{"formula": "FeCoB(031) surface", "sg": "#69", "xc": "DFT (PBEsol)", "surface energy [J/m2]": 3.18}
{"formula": "BaGa3SbO5", "sg": "P-1", "xc": "DFT (r2SCAN)", "energy of formation [eV/atom]": -2.02}